Computed values

| Compound | Space group | Case | Theory | Remark | Result |
|---|---|---|---|---|---|
| α-quartz SiO2(0001) with 9.7 geminal silanols per nm² | - | N atom (in C12H31N4W; bonded to C and W; N-C 1.45 Å, N-W 1.76 Å) of reacted W(NtBu)2(NMe2)2 (turned into C12H31N4W (with H from the slab, on O)), coverage 0.70 per nm² | HSE06 ΔSCF on r²SCAN+rVV10 geometries | not checked against measurements; other products may be lower | core-level N 1s binding-energy shift (relative to N bonded to C and W in gaseous W(NtBu)2(NMe2)2) 0.61 eV |
| monoclinic HfO2 | P21/c | N interstitial defect complexed with Sn on the Hf site, charge -1, on the O site with 3 Hf at 2.04 to 2.14 Å, atom: N with 1 O at 1.45 Å, 1 Sn at 2.06 Å and 2 Hf at 2.12 to 2.22 Å, part of the defect | HSE06 ΔSCF on r²SCAN geometries | such values missed their lab check | N 1s XPS chemical shift vs. N on the O site (q = -1) 2.34 eV |
| beta-Si3N4 | P63/m | interstitial N, charge -1, on the N site with 3 Si at 1.73 to 1.74 Å, atom: N with 3 Si at 1.67 to 1.74 Å, 2.3 Å from the defect | r²SCAN ΔSCF | such values missed their lab check | N 1s XPS chemical shift vs. the equivalent site in the defect-free crystal -1.05 eV; N 1s XPS chemical shift vs. the mean of all nitrogen sites in the defect-free crystal -1.35 eV; initial-state contribution to the N 1s core-level shift relative to the same site in the perfect crystal -1.06 eV; final-state contribution to the N 1s core-level shift relative to the same site in the perfect crystal 0.01 eV |
| diamond cubic Si | Fd-3m | C interstitial defect complexed with a substitutional N atom, charge -1, atom: N with 3 Si at 1.76 to 1.78 Å, part of the defect | PBEsol ΔSCF on r²SCAN geometries | such values missed their lab check; one k-point can split like atoms by about 0.3 eV | N 1s XPS chemical shift vs. N on the Si site (q = -1) -0.21 eV |
| pristine Ru(0001) | - | N atom (in N2; bonded to N) of reacted N2O (split into N2 (on Ru) and O (on Ru)), coverage 0.99 per nm² | r²SCAN ΔSCF on r²SCAN+rVV10 geometries | not checked against measurements; other products may be lower | core-level N 1s binding-energy shift (relative to N bonded to N and O in gaseous N2O, after adding the adsorbate-free surface's work function) -8.85 eV; initial-state part of the N 1s shift (relative to N bonded to N and O in gaseous N2O, after adding the adsorbate-free surface's work function) -3.47 eV; final-state (screening) part of the N 1s shift (relative to N bonded to N and O in gaseous N2O, after adding the adsorbate-free surface's work function) -5.38 eV |